Calculated properties

rVV10 gives a neutral missing S atom (site 1 of 2) in Ge8S3Se5 (space group P1) (32-atom supercell, elemental reference states) an energy of formation of 2.4 eV.
PBEsol+DMFT predicts that Ni3Fe (space group P4/nmm) has a highest long-lived on-site d-electron moment in the paramagnetic (PM) phase of 2.040 μB and a max. d-shell μ_inst of 2.523 μB.
GW (G0W0 from r²SCAN) predicts that a neutral Sc vacancy (6-fold site) in Sc3Al3N2O6 (space group C2/m) (28-atom cell) has a computed widest gap in the density of states around EF of 1.638 eV and a computed highest occupied to lowest unoccupied eigenvalue gap of 1.495 eV.
HSE03 gives the (11-20) face of BaSrPdAl (space group R3m) (6.6 Å thick layer) a DOS within ~0.2 eV of EF of 0.805 states/eV per atom.